At the HSE06-D3//r²SCAN+rVV10 level, atomic Cl adsorbed on α-cristobalite SiO2(101) with 4.9 OCH3 per nm² (coverage 0.61 per nm²) (remark: not checked against measurements; at best metastable, as a reacted form is lower in r2SCAN+rVV10) shows an adsorption energy (negative if bound) of -0.56 eV and an adsorption energy (against half a free Cl2 molecule) of 0.76 eV.

At the rev-vdW-DF2//r²SCAN+rVV10 level, trifluoroacetylacetone (enol) adsorbed on Si(100)-(2×1), with one H on each dimer atom (coverage 0.85 per nm², intact) (remark: not checked against measurements; at best metastable, as a reacted form is lower in r2SCAN+rVV10) shows an adsorption energy (negative if bound) of -0.35 eV.